First-principles data

We ran PBE on NiAl in R-3m and found that its density of states within about 0.2 eV of the Fermi energy is 0.403 states/eV per atom and its ⟨vF⟩ is 6.308 10⁵ m/s.
We ran PBEsol on a RuIr(100) slab in C2/m (13.2-Å-thick slab) and found that its density of states within about 0.2 eV of the Fermi energy is 1.057 states/eV per atom.